Simulation summary

formula	system	theory	remark	result
interstitial N at the coincidence interface of C54 TiSi2(001) with Si-terminated 3C-SiC(111)	one solute atom per 0.59 nm², matched at 3:7 surface cells, rotated by 10.7°, SiC strained by 1.6% and 1%, with a the shortest axis and c the longest	DFT-r2SCAN	not checked against measurements; an idealized interface, with no sites tried inside the SiC; includes a transfer of charge that parted faces wouldn't have	E_seg^FS, interstitial solute from bulk TiSi₂ to the SiC fracture surface (negative = bound) -1.62 eV
interstitial C at the metastable form of the coincidence interface of C54 TiSi2(001) with N-terminated wurtzite AlN(000-1)	one solute atom per 0.79 nm², matched at 4:9 surface cells, rotated by 0.1°, AlN strained by 2.5% and 1.9%, with a the shortest axis and c the longest	DFT-r2SCAN	not checked against measurements; an idealized interface, with no sites tried inside the AlN; the clean interface may be only metastable; the fracture surfaces are metastable; may not be fully relaxed; the conductor would break within itself first	interstitial-solute segregation energy to the TiSi₂ fracture surface from bulk TiSi₂ (negative for favorable segregation) -2.38 eV